DFT results

solid Os(cod)(C7H5F3) (C7H5F3 has SMILES FC(F)(F)c1ccccc1) (molecular crystal, s.g. P212121, 4 f.u. per primitive cell, hypothetical, ruthenium-analogue packing) was studied in rev-vdW-DF2, where its average Os–C bond length equals 2.217 angstrom, its nearest C–H distance between neighboring molecules equals 2.50 angstrom, its shortest H···H contact between neighboring molecules equals 2.17 angstrom, its nearest F–H distance between neighboring molecules equals 2.50 angstrom and its nearest Os–C distance between neighboring molecules equals 4.25 angstrom.